| Crystal | System | Functional | Remark | Calculated mean energy of the Sb s level in the gap (above the valence band edge) [eV] | Calculated bottom of the Sb s level in the gap (above the valence band edge) [eV] | Calculated top of the Sb s level in the gap (above the valence band edge) [eV] | Filling of the Sb s level in the gap [%] | Share on Sb of the Sb s level in the gap [%] |
|---|---|---|---|---|---|---|---|---|
| InGaZnO4 (R3m) containing 1.4×10²¹ cm⁻³ of Sb_Ga defects (11.1% of Ga sites) | gallium and zinc occupying different crystal layers, neutral dopant superlattice, r2SCAN cell parameters of the undoped host, SOC excluded | LAK on r2SCAN geometries | not checked against measurements | 1.75 | 1.42 | 1.87 | 100 | 31 |
| InGaZnO4 (R3m) containing 1.4×10²¹ cm⁻³ of Sb_Zn defects (11.1% of Zn sites) | gallium and zinc occupying different crystal layers, neutral dopant superlattice, r2SCAN cell parameters of the undoped host, SOC excluded | HSE06 on r2SCAN geometries | not checked against measurements | 1.80 | 1.73 | 1.88 | 100 | 32 |
| InGaZnO4 (R3m) containing 3.1×10²¹ cm⁻³ of Sb_In defects (25% of In sites) | gallium and zinc occupying different crystal layers, neutral dopant superlattice, r2SCAN cell parameters of the undoped host, SOC excluded | LAK on r2SCAN geometries | not checked against measurements | 1.68 | 0.810 | 1.94 | 100 | 33 |
| InGaZnO4 (R3m) with [Sb_Ga] = 4.9×10²⁰ cm⁻³ (4% of all Ga sites) | gallium and zinc occupying different crystal layers, neutral dopant superlattice, r2SCAN cell parameters of the undoped host, SOC excluded | r²SCAN | not checked against measurements | 1.59 | 1.50 | 1.65 | 100 | 28 |
| InGaZnO4 (R3m) with [Sb_In] = 7.7×10²⁰ cm⁻³ (6.25% of all In sites) | gallium and zinc occupying different crystal layers, neutral dopant superlattice, r2SCAN cell parameters of the undoped host, SOC excluded | LAK on r2SCAN geometries | not checked against measurements | 1.62 | 1.56 | 1.66 | 100 | 32 |
| β-Ga2O3 (C2/m) with substitutional Sb_Ga at a concentration of 3.2×10²¹ cm⁻³ (8.33% of Ga sites) | ordered neutral dopants, site CN = 6 (O neighbors), undoped-host lattice (r2SCAN), site sym. m, w/o SOC | HSE06 on r2SCAN geometries | not checked against measurements | 2.64 | 2.43 | 2.75 | 100 | 36 |